* wurtzite GaN (P63mc), As on N's site next to Mn on Ga's site, charge 0, spin 2, about C3v symmetry, nucleus: N with 3 Ga at 1.92 to 1.93 Å and 1 Mn at 1.99 Å, 1.99 Å from the atom with the most spin, mean of 3 alike: HSE nitrogen-14 hyperfine interaction tensor eigenvalue closest to zero 0.37 MHz, principal component of A(¹⁴N) with the second-largest magnitude -0.54 MHz, A(¹⁴N) principal value (largest in magnitude) 0.79 MHz, core spin-polarisation contribution to the ¹⁴N Fermi contact term -0.17 MHz
* ferroelectric orthorhombic HfO2, (N_O–Al_Hf) defect complex, charge +1, spin 1/2, on the O site with 3 Hf at a mean 2.10 Å, about C1 symmetry, nucleus: N with 1 O at 1.41 Å, 1 Al at 1.93 Å and 1 Hf at 2.34 Å, part of the defect and with the most spin: HSE (remark: the electron may be partly the host's own) nitrogen-14 hyperfine interaction tensor eigenvalue closest to zero -7.97 MHz, principal component of A(¹⁴N) with the second-largest magnitude -9.90 MHz, A(¹⁴N) principal value (largest in magnitude) 118 MHz, core spin-polarisation contribution to the ¹⁴N Fermi contact term -42.4 MHz
* wurtzite AlN (P6_3mc, no. 186), (Zn_Al–Hf_Al) defect complex, charge -1, spin 1/2, about Cs symmetry, nucleus: N with 4 Al at 1.87 to 1.90 Å, 3.66 Å from the atom with the most spin, mean of 2 alike: HSE nitrogen-14 hyperfine interaction tensor eigenvalue closest to zero 12.9 MHz, principal component of A(¹⁴N) with the second-largest magnitude 13.0 MHz, A(¹⁴N) principal value (largest in magnitude) 16.0 MHz, core spin-polarisation contribution to the ¹⁴N Fermi contact term -0.58 MHz
* zinc-blende GaP, (S_P–N_P) defect complex, charge 0, spin 1/2, about Cs symmetry, nucleus: N with 4 Ga at 2.03 to 2.05 Å, part of the defect, 2.05 Å from the atom with the most spin: HSE (remark: this charge is never the stable one) nitrogen-14 hyperfine interaction tensor eigenvalue closest to zero 153 MHz, principal component of A(¹⁴N) with the second-largest magnitude 153 MHz, A(¹⁴N) principal value (largest in magnitude) 158 MHz, core spin-polarisation contribution to the ¹⁴N Fermi contact term 2.18 MHz
* Si2N2O (Cmc2_1, no. 36), (O_N–N_O) defect complex, charge -1, spin 1/2, about C1 symmetry, nucleus: N with 3 Si at 1.72 to 1.75 Å, 1.75 Å from the atom with the most spin, the higher in isotropic coupling's size of 2 such: HSE (remark: this charge is never the stable one) nitrogen-14 hyperfine interaction tensor eigenvalue closest to zero 21.5 MHz, principal component of A(¹⁴N) with the second-largest magnitude 21.7 MHz, A(¹⁴N) principal value (largest in magnitude) 31.2 MHz, core spin-polarisation contribution to the ¹⁴N Fermi contact term -2.56 MHz
* beta-Si3N4 (P6_3/m, no. 176), Cd_Si, charge 0, spin 1, about Cs symmetry, nucleus: N with 2 Si at 1.71 Å and 1 Cd at 2.13 Å, 3.22 Å from the atom with the most spin: HSE nitrogen-14 hyperfine interaction tensor eigenvalue closest to zero -5.03 MHz, principal component of A(¹⁴N) with the second-largest magnitude -5.47 MHz, A(¹⁴N) principal value (largest in magnitude) 43.9 MHz, core spin-polarisation contribution to the ¹⁴N Fermi contact term -16.3 MHz
* BN (F-43m, no. 216), (H_i–Be_B) defect complex, charge -1, spin 1/2, about C3v symmetry, nucleus: N with 4 B at 1.55 to 1.59 Å, 1.89 Å from the atom with the most spin, mean of 3 alike: HSE (remark: this charge is never the stable one) nitrogen-14 hyperfine interaction tensor eigenvalue closest to zero 17.5 MHz, principal component of A(¹⁴N) with the second-largest magnitude 17.6 MHz, A(¹⁴N) principal value (largest in magnitude) 24.2 MHz, core spin-polarisation contribution to the ¹⁴N Fermi contact term -1.54 MHz